Simulation summary

| Formula | Space group | Case | Method | Remark | Result |
|---|---|---|---|---|---|
| Na3BiO4 | I-42m | - | GGA-PBE | - | shear modulus (VRH average) 14.24 GPa; isotropic Young's modulus in the Voigt–Reuss–Hill (VRH) scheme 38.17 GPa; C<sub>11</sub> 48.16 GPa; C<sub>12</sub> 35.13 GPa; C<sub>13</sub> 35.67 GPa |
| AsGa<sub>2</sub>P | No. 166 | on the lattice of Al2PAs | DFT-LDA | - | near-Fermi-level density of states (DOS, window half-width ≈ 0.2 eV) 0.454 states/eV per atom; average Fermi velocity 8.477 10⁵ m/s |
| Li2TaNbO6 | C2 | -1% biaxial strain in the (100) plane | GGA-PBEsol | - | average electron effective mass 1.46 m_0 |
| GeHg<sub>2</sub> | No. 141 | - | PET-OMat-S (machine-learned potential) | doubtful | cell volume per atom 24.2 A^3/atom |